Calculated properties

r2SCAN+D4 run on Cd₂ZrCl₅ (I4/m, #87) finished: formation energy = -1.45 eV/atom
r2SCAN+rVV10 run on NbTe₂Se (P2₁/m, #11) (remark: the magnetic order is undecided) finished: net magnetic moment = 0.04 μB/atom
r2SCAN run on MgHgCd (I4mm) finished: share of sunlight that a flat surface absorbs = 19 %, plasmonic quality −ε1/ε2 at 800 nm = 0.36, reflectance at 800 nm = 75 %, transmittance of daylight through a film 10 nm thick = 13 %, contrast of the reflectance between polarisations at 800 nm = 4 points, ratio of the second-greatest to the greatest of the three principal plasma energies = 1
perturbation theory (r2SCAN) run on rock-salt ZnO (Fm-3m), temperature: 300, bands: hse06, carriers: electrons, doping: 19 finished: electronic permittivity, as AMSET was given it = 4.8
HSE06 run on NaLi2Bi (Fm-3m) finished: theoretical band gap = 0.84 eV
r2SCAN+D4 run on Sb₃AsO₂S₄ (P1, #1) finished: theoretical least direct gap = 1.23 eV
r2SCAN run on Cu₂Ge₄SiSe₇ (Imm2, #44) finished: mean electron effective mass = 0.45 m_e
r2SCAN run on Li₂CaTiO₄ (I-42m, #121) finished: formation energy = -2.93 eV/atom